First-principles data

With r2SCAN meta-GGA, we obtain for an O atom (of a hydroxyl; neighbours Ga at 1.85 Å (which has 4 O), Ga at 2.09 Å (5 O); H at 0.987 Å; 0.99 Å from the defect) at interstitial H (charge +1; as a hydroxyl; nearest metals Ga at 2.3 Å, Ga at 2.4 Å, Ga at 2.6 Å, Zn at 2.6 Å and Zn at 3.0 Å) in amorphous Ga-Zn-O with Ga:Zn = 2:1 (remark: not checked against measurements; a learned potential made the glass; without the cell's charged background, about 0.2 eV higher per unit of positive charge; with the core hole its sign may differ) an O 1s binding energy shift in the initial-state approximation, relative to the O mean in the pristine film of 0.40 eV and an initial-state O 1s core-level shift (CLS) from the same atom's binding energy in the pristine structure of 0.62 eV.
With RPBE//r2SCAN+rVV10, we obtain for the etch step COF2(g) → COF (on 1 O and 1 Ti) + F (on 1 Ti) (COF2 breaking its C-F bond) on clean (001) surface of anatase TiO2 (1.28 nm² cell) (remark: not checked against measurements; a barrierless path may exist; a higher saddle may lie on the way; the path starts from an adduct; the saddle covers only a later part of the step; the surface is metastable, as it has a lower form) a barrier height measured from the adsorbed state of 0.91 eV and an energy of the transition state relative to the isolated reactants of -0.63 eV.
Calculations on reacted SiH(NMe2)3 (split into C4H13N2Si (on Ga and N) and C2H6N (on Ga)) on bare GaN(10-10) (coverage 1.01 per nm²) with r2SCAN on r2SCAN+rVV10 geometries (remark: other products may be lower) yield a vacuum level with the adsorbate relative to that of the adsorbate-free surface of -1.00 eV.
With r2SCAN with semicore states, we obtain for a Ga atom (bonded to 4 O at 1.81 to 1.91 Å) in amorphous In-Ga-Zn oxide (In:Ga:Zn = 3:2:1) (defect-free, quenched sample 8) (remark: such values missed their lab check; a learned potential made the glass) a gallium-71 quadrupolar coupling C_Q of 23.5 MHz.